| Formula | Symmetry | Functional | Mean atomic volume [Å³/atom] |
|---|---|---|---|
| V₂Cu₅Pd | P4̄m2, tetragonal | LDA | 11.8 |